Simulation summary

Compound  System  Theory  Remark  Result
amorphous TiB₂ with one Ti atom replaced by Sb  averaged over the different sites  RPBE on r2SCAN geometries  not checked against measurements; a learned potential made the glass; some hops differ from the host atom's; only 2 sites gave a value; sites were chosen for an easy hop of the host's atom  binding energy to a neighbouring Ti vacancy (positive if they attract) 0.75 eV; activation energy of the vacancy hop relative to Ti's own (barrier difference less binding) -1.06 eV
amorphous Ti₄₂Si₈N₅₀ with one Ti atom replaced by In  averaged over the different sites  RPBE on r2SCAN geometries  not checked against measurements; a learned potential made the glass; some hops differ from the host atom's; sites were chosen for an easy hop of the host's atom  binding energy to a neighbouring Ti vacancy (positive if they attract) 0.39 eV
Re on Ti's site in amorphous TiB2  mean over sites  RPBE on r2SCAN geometries  not checked against measurements; a learned potential made the glass; some hops differ from the host atom's; sites were chosen for an easy hop of the host's atom  binding energy to a neighbouring Ti vacancy (positive if they attract) -0.03 eV; activation energy of the vacancy hop relative to Ti's own (barrier difference less binding) 0.61 eV
Mg on Ti's site in amorphous Ti42C17N41  mean over sites  PBEsol on r2SCAN geometries  not checked against measurements; a learned potential made the glass; only 2 sites gave a value; sites were chosen for an easy hop of the host's atom  binding energy to a neighbouring Ti vacancy (positive if they attract) 0.29 eV; activation energy of the vacancy hop relative to Ti's own (barrier difference less binding) -1.44 eV
substitutional vanadium on an titanium site in a-TiB₂  averaged over the different sites  r2SCAN  not checked against measurements; a learned potential made the glass; sites were chosen for an easy hop of the host's atom  binding energy to a neighbouring Ti vacancy (positive if they attract) -0.06 eV; barrier to hop into a neighbouring Ti vacancy 1.94 eV; activation energy of the vacancy hop relative to Ti's own (barrier difference less binding) 0.28 eV